First-principles data

* AgBiOSe in P4/nmm, no. 129: DFT-LDA C33 107.2 GPa, C44 37.20 GPa, Poisson's ratio ν$_H$ in the Hill approximation 0.309, aggregate compressional wave velocity V$_P$ 3.876 km s⁻¹, transverse acoustic velocity v$_T$ in polycrystalline form 2.038 km s⁻¹, elastic Debye temperature θ$_D$ 257.4 K
* NaZr$_2$SbTe$_2$ in R$\bar{3}$m, no. 166: GGA-PBEsol C33 69.32 GPa, C44 28.93 GPa, Poisson's ratio ν$_H$ in the Hill approximation 0.292, aggregate compressional wave velocity V$_P$ 3.672 km s⁻¹, transverse acoustic velocity v$_T$ in polycrystalline form 1.990 km s⁻¹, elastic Debye temperature θ$_D$ 221.9 K
* RbLiGeF6 in P312: GGA-PBEsol C33 45.20 GPa, C44 14.07 GPa, Poisson's ratio ν$_H$ in the Hill approximation 0.293, aggregate compressional wave velocity V$_P$ 3.725 km s⁻¹, transverse acoustic velocity v$_T$ in polycrystalline form 2.015 km s⁻¹, elastic Debye temperature θ$_D$ 268.2 K
* HfZr2B6 in P6/mmm: GGA-PBEsol C33 458.8 GPa, C44 272.2 GPa, Poisson's ratio ν$_H$ in the Hill approximation 0.131, aggregate compressional wave velocity V$_P$ 8.621 km s⁻¹, transverse acoustic velocity v$_T$ in polycrystalline form 5.620 km s⁻¹, elastic Debye temperature θ$_D$ 852.4 K